At the r²SCAN on r²SCAN+rVV10 geometries level, a surface Cu atom (bonded to 9 Cu, and to Si of the adsorbate; level with the adsorbate-free surface's top heavy atom) beside reacted SiMeCl3 (split into CH3Cl2Si (on Cu) and Cl (on Cu)) on bare (111)-oriented copper surface (adsorption density 1.14 nm⁻²) (remark: other products may be lower) shows a ground-state q_Bader(Cu) of -0.22 e and a q_Bader(Cu) with the core hole (hole charge included) of 0.32 e.